Calculated properties

Compound; Symmetry; Case; Method; Remark; Result
cubic ZnIr2Hf; Fm-3m, No. 225; neutral vacant Hf site (Va_Hf), 32-atom cell, from the pure elements; mBEEF; doubtful: it includes the strain energy of another functional's geometry; ΔEf 5.99 eV
tetragonal ordered Mg0.2Cd0.4Hg0.4S; I-4m2, No. 119; Al dopant on a Mg site (Al_Mg), 1 in 5; HSE06; -; "calculated largest gap near EF 1.599 eV; calculated energy gap between occupied and unoccupied states 0.000 eV"
cubic MnRbCsI6; F-43m, No. 216; -; r²SCAN+rVV10; -; heat of formation -1.33 eV/atom
orthorhombic Mo3V13; Amm2, No. 38; neutral vacant Mo site (Va_Mo) (next to 3 Mo and 11 V), 32-atom cell, Mo-rich; MACE-MPA-0 (machine-learned potential); -; ΔEf 3.11 eV
trigonal ordered TiSnS0.5Se3.5; P3m1, No. 156; neutral S antisite on the Se site (S_Se) (site 7 of 7), 36-atom cell, from the pure elements; vdW-DF2; doubtful: it includes the strain energy of another functional's geometry; ΔEf -0.53 eV
Fr2As3; Fmmm; -; r²SCAN; -; heat of formation -0.54 eV/atom
tetragonal AlCsTe2(100) surface; I4/mcm, No. 140; 13.5 Å film; r²SCAN; -; surface energy 0.19 J/m^2
Hf2Zn3Ga; Fmmm; Al substituting for Zn (site 2 of 2), 1 in 18; r²SCAN; -; ΔE_sub -0.30 eV
orthorhombic BiSn5Mg6; Immm, No. 71; -; PBEsol; -; bulk modulus 49 GPa
tetragonal Ag2BeSiSe4; I-4, No. 82; -; MVS; -; mh* (harmonic average over directions) 0.579 m₀
rhombohedral Fe3Ru3V2; R3m, No. 160; Ti dopant on a vanadium site (Ti_V) (14-fold site), 1 in 8; PBEsol; -; "unit-cell edge length a 4.144 Å; cell length c 20.30 Å; average of the 14 shortest interatomic distances from the doping site 2.710 Å; change in average atomic volume 0.520 %"
rhombohedral InCuAgPd2; R3m, No. 160; -; r²SCAN; -; "unit-cell edge length a 2.929 Å; cell length c 32.59 Å"
Mg3HfPd4; P4/mmm; (110) surface, 9.2 Å film; r²SCAN; -; surface energy 1.29 J/m^2
CaY2GaO; P4/mmm; -; SevenNet-0 (machine-learned potential); -; bulk modulus 83 GPa
WPt6Au; P4/mmm; -; r²SCAN; -; "unit-cell edge length a 3.975 Å; cell length c 7.865 Å"
tetragonal AlCu2BS4; I-4, No. 82; -; HSE06; -; volume per atom 16.4 Å3/atom
monoclinic Y6CSe3S2(010) surface; C2/m, No. 12; 17.4 Å film; BEEF-vdW; -; WF 3.12 eV
tetragonal Pd7ScAs2(100) surface; I4/mmm, No. 139; 8.0 Å film; r²SCAN+D3(BJ); doubtful: it includes the strain energy of another functional's geometry; surface energy 1.69 J/m^2
monoclinic Eu2CN2Cl2(100) surface; C2/m, No. 12; 14.2 Å film; HSE06; doubtful: it includes the strain energy of another functional's geometry; surface energy 0.74 J/m^2
PdPtSc2; -; thin (110)-oriented layer, about 9 Å thick, with Ni for the outermost Pd; HSE06; -; WF 3.56 eV
monoclinic Ni2Ti6N(100) surface; C2/m, No. 12; 15.1 Å film; HISS; -; calculated energy band gap 0.00 eV
monoclinic SnPb4SSe4; C2/m, No. 12; -; PET-OMAD-S (machine-learned potential); -; heat of formation -0.51 eV/atom
monoclinic CdCu2SiSSe3; Cm, No. 8; -; B3LYP; -; "calculated largest gap near EF 1.975 eV; calculated energy gap between occupied and unoccupied states 1.975 eV"
Hg2SnGeAs4; I-4; -; AM05; doubtful: it includes the strain energy of another functional's geometry; heat of formation -0.09 eV/atom